Calculated properties

[r2SCAN+U+rVV10 shifted to the HSE06 gap] NH4MnBr3 (space group No. 173): refractive index n (λ → ∞) = 1.81, clamped-ion dielectric permittivity ε(∞) = 3.29, RI at 589 nm = 1.85, Δn(λ → ∞) = 0.009, birefringence at 589 nm = 0.010, constringence = 30
[r2SCAN] BiYO4 (space group No. 15): energy separation between the two highest valence bands = 0.15 eV
[r2SCAN] Cu2CdSiTe2S2 (space group Fmm2): electron density-of-states effective mass = 0.26 m_e, effective density of states in the conduction band at 300 K = 3.3e+18 per cm³, E_CB2 − E_CB1 = 1.24 eV, hole mass = 0.67 m_e, mdh* = 1.5 m_e, valence band effective density of states Nv at 300 K = 4.4e+19 per cm³
[r2SCAN] PdBaSi3 (space group No. 107): unscreened intraband plasma energy = 5.01 eV, minimum Drude plasma frequency over polarization directions = 3.62 eV, lowest plasmon frequency = 13.81 eV, αs (opaque sample) = 43 %, visible light transmittance of a 10 nm film = 32 %, hyperbolic bandwidth = 0.00 eV
[r2SCAN shifted to the HSE06 gap + spin-orbit coupling] PaI4Cl (space group No. 87): refractive index n (λ → ∞) = 2.19, clamped-ion dielectric permittivity ε(∞) = 4.79, RI at 589 nm = 2.50, Δn(λ → ∞) = 0.331, birefringence at 589 nm = 0.469, direct optical absorption onset E_onset at 1 μm⁻¹ = 2.21 eV
[r2SCAN] SnZn2Y2 (space group No. 65): cell volume per atom = 22.3 Å³ per atom
[r2SCAN] PdSbO4 (space group No. 65): ρλ figure of merit along the worst transport axis = 64.1 ×10⁻¹⁶ Ω m²
[r2SCAN] SnTaHf (space group No. 139): number of 5p electrons per tin atom in filled states = 3.0, normalized first moment of the occupied Sn 5p projected density of states about EF = -3.15 eV